DFT results

TASK gives a 2D slab of ordered AuBr0.5I0.5 [P42cm] (4 layers) an electron effective mass m* of 1.21 m_e.
r2SCAN meta-GGA predicts that Cs1 S2 Sc1 [R3m] has an electron effective mass m* of 0.64 m_e.
DFT (PBEsol) predicts that Ba2Y2Te3SeH2 [Fmmm] has an electron effective mass m* of 0.38 m_e.
optB86b-vdW+U predicts that ordered Mg0.75Zn0.125Hg0.125Se0.75Te0.25 [Cm] has an electron effective mass m* of 0.16 m_e.
r2SCAN meta-GGA predicts that ordered Cd0.8Hg0.2Se0.2Te0.8 [Cm] has an electron effective mass m* of 0.05 m_e.
DFT (PBEsol) gives In4 P4 S1 Zn1 [R3m] an electron effective mass m* of 0.06 m_e.
DFT (PBEsol) gives Hg4 Mg2 S5 Se1 [P1] an electron effective mass m* of 0.05 m_e.
SOGGA predicts that ordered W0.75Mo0.25STe [Cm] has an electron effective mass m* of 0.86 m_e.
optB88-vdW predicts that Na2Li2PbSb2 [R-3m] has an electron effective mass m* of 0.19 m_e.
r²SCAN+D3(BJ)-ATM gives zirconium(IV) sulfide [R-3m] an electron effective mass m* of 0.51 m_e.
HSE06 hybrid DFT gives As1 Au1 O3 [C2/m] an electron effective mass m* of 0.35 m_e.
TASK predicts that Rb2LiIrH6 [P-3m1] has an electron effective mass m* of 1.26 m_e.
r2SCAN meta-GGA predicts that tantala [C2/m] (remark: doubtful: it relaxed to a cell whose proportions differ from the given one's by over 8%) has an electron effective mass m* of 0.76 m_e.
r2SCAN meta-GGA gives NaLiO2 [Cmcm] an electron effective mass m* of 1.07 m_e.
DFT (PBEsol) predicts that ordered Cd0.2Zn0.8S0.8Te0.2 [C2] has an electron effective mass m* of 0.13 m_e.
r²SCAN+D3(BJ) predicts that Bi4Sb2Se9 [C2/m] has an electron effective mass m* of 0.16 m_e.
r2SCAN meta-GGA gives Cs2SrSn2S4 [C2/m] an electron effective mass m* of 0.45 m_e.
SOGGA gives Rb2PdH4 [I4/mmm] an electron effective mass m* of 0.85 m_e.
r2SCAN meta-GGA gives Cs4Ba2Cl4IBr3 [Amm2] an electron effective mass m* of 0.41 m_e.
DFT-LDA gives Ag1 O2 Sr1 [C2/m] an electron effective mass m* of 0.34 m_e.
HLE16 gives InGa2P2Sb [Imm2] an electron effective mass m* of 0.06 m_e.
r²SCAN+D3(BJ) predicts that ordered InSe0.5S0.5 [P63mc] has an electron effective mass m* of 0.15 m_e.
DFT (PBEsol) gives Lu3 O4 P4 Y1 Zn4 [Pm] an electron effective mass m* of 0.35 m_e.
HSE06 hybrid DFT predicts that InGaAl8As8Sb2 [Pm] has an electron effective mass m* of 0.12 m_e.
HISS+SOC gives Bi2 O1 S2 [C2/m] an electron effective mass m* of 0.41 m_e.
r²SCAN+D3(BJ) gives a 2D slab of S10 Sn4 Zr1 [C2/m] (1 layer) an electron effective mass m* of 0.89 m_e.
r2SCAN meta-GGA gives Zn2SiGeP3Sb [P1] (remark: doubtful) an electron effective mass m* of 0.38 m_e.
r2SCAN meta-GGA predicts that Ac1 Cs4 Te8 Y3 [C2/m] (remark: doubtful) has an electron effective mass m* of 0.50 m_e.
r2SCAN meta-GGA gives Ga1 Mg1 Sc1 Se4 [P222] an electron effective mass m* of 0.41 m_e.
DFT (PBEsol) predicts that Cs2 F12 La2 Pb1 Sn1 [P3] has an electron effective mass m* of 0.85 m_e.
optB88-vdW predicts that Cl2 H1 La1 [R3m] has an electron effective mass m* of 3.32 m_e.
mBEEF gives Cd3 S1 Se1 Te1 [P63mc] an electron effective mass m* of 0.12 m_e.